{"compound": "α-quartz SiO2(10-10) with a vicinal silanol density of 7.6 nm⁻²", "system": "etch step (*O)3Si(OH) + HF(g) + H2O(g) → (*O)2SiF(OH) + *OH + H2O(g) (HF breaking the Si-O back bond, with H2O as the proton's relay), supercell cross-section 1.31 nm²", "method": "transition-state theory on rev-vdW-DF2//r2SCAN+rVV10", "remark": "r2SCAN+rVV10 missed its lab check on barriers; a higher saddle may lie on the way", "log base 10 of the per-second reaction rate constant of the adsorbed species at 25 °C": -20.8, "log base 10 of the per-second reaction rate constant of the adsorbed species at 250 °C": -6.7, "log base 10 of the per-second reaction rate constant of the adsorbed species at 600 °C": 0.9}